Calculated properties

- Ni(111) coating on ZrO<sub>2</sub>(001) (tetragonal zirconia structure): r2SCAN+rVV10 (remark: this method failed a lab check: a work of adhesion's change between two substrates) work of separation 1.44 J m⁻², W<sub>adh</sub> (upper limit 2 × metal surface energy) 1.44 J m⁻², contact angle θ 115 degrees [measured: Ni on ZrO2: work of adhesion = 0.9 J/m² (liquid metal)]
- P-62m TaN(10-11) deposited on Pnma BaCO<sub>3</sub>(101): r2SCAN+rVV10 (remark: this method failed a lab check: work of separation) work of separation 1.18 J m⁻²
- amorphous Lu<sub>0.7</sub>Zr<sub>0.3</sub>O<sub>1.65</sub>/4H-SiC heterojunction: r2SCAN with hybrid band edges (remark: a learned potential made the glass; this method failed a lab check: barrier for electrons) CBO (Lu<sub>0.7</sub>Zr<sub>0.3</sub>O<sub>1.65</sub> relative to 4H-SiC) 0.491 eV
- C2/c Y2SiO5(11-1) on Fm-3m Pd(111): r2SCAN+rVV10 (remark: this method missed its lab check) bulk static ε<sub>r</sub> of the film material along the surface normal 11.3, optical permittivity ε<sub>opt</sub> of the film material (bulk crystal, along the film normal) 3.33
- Ge/Al0.5625Ga0.4375As0.6875P0.125Sb0.1875 on Ge(110): HSE06 with spin–orbit coupling (remark: this method failed a lab check: barrier for electrons) CBO (Al<sub>0.5625</sub>Ga<sub>0.4375</sub>As<sub>0.6875</sub>P<sub>0.125</sub>Sb<sub>0.1875</sub> relative to Ge) 0.122 eV
- P4/nmm Ta<sub>2</sub>Se(001)/Pmn2<sub>1</sub> AgCd<sub>2</sub>GaS<sub>4</sub>(100) Schottky contact: r2SCAN+rVV10 with HSE06 band edges (remark: this method failed a lab check: a barrier's change between two metals on one substrate) n-SBH -0.02 eV, p-SBH 2.24 eV
- P4/mmm TiAlN<sub>2</sub>(001) [rock salt (100)]/R-3m RbLaO<sub>2</sub>(10-14) Schottky contact: r2SCAN+rVV10 with HSE06 band edges (remark: this method failed a lab check: a barrier's change between two metals on one substrate) n-SBH 0.66 eV, p-SBH 4.09 eV
- EuSi2 on 3C-SiC(001): r2SCAN with HSE06 band edges (remark: this method failed its lab check) n-SBH 0.06 eV, p-SBH 2.16 eV
- P63mc MoN(11-20) on P63/mmc TaS2(0001): r2SCAN+rVV10 work of separation 1.68 J m⁻², shortest interatomic distance across the interface 2.43 Å, Φ(MoN) − Φ(TaS<sub>2</sub>) -2.06 eV
- Pm-3m PdCu3(111) on Pm-3m PrHg(111): r2SCAN+rVV10 work of separation 2.51 J m⁻², shortest interatomic distance across the interface 2.62 Å, Φ(PdCu<sub>3</sub>) − Φ(PrHg) 1.16 eV
- film of Be<sub>3</sub>Hf on amorphous Al<sub>2</sub>O<sub>3</sub>: r2SCAN (remark: a learned potential made the glass) Φ<sub>m</sub> of the separated electrode 3.726 eV, unrelaxed interfacial separation energy per unit area 2.965 J m⁻²
- Re(0001) on TaSi2(11−21) (C40 structure): r2SCAN+rVV10 equilibrium interfacial distance d<sub>0</sub> 1.93 Å
- 1L-PtTeS/1L-WTeSe: r2SCAN+rVV10 with HSE06 band edges (remark: unreliable, as it has next to no gap) CBO (PtTeS relative to WTeSe) -1.177 eV
- amorphous Ti<sub>0.6</sub>Sc<sub>0.4</sub>O<sub>1.8</sub>/InAs heterojunction: r2SCAN (remark: a learned potential made the glass; this method failed its lab check) density of the dielectric 3.397 g cm⁻³, optical dielectric constant of the insulator 4.338
- c-BN(001)/ZrPd<sub>3</sub> interface: r2SCAN with HSE06 band edges (remark: this method failed its lab check) n-SBH 3.63 eV, p-SBH 2.15 eV
- Pm-3m BaZrO<sub>3</sub>(110) deposited on P4/nmm LaCuOSe(102): r2SCAN+rVV10 with HSE06 band edges VBO (BaZrO<sub>3</sub> relative to LaCuOSe) -3.47 eV, CBO (BaZrO<sub>3</sub> relative to LaCuOSe) -1.42 eV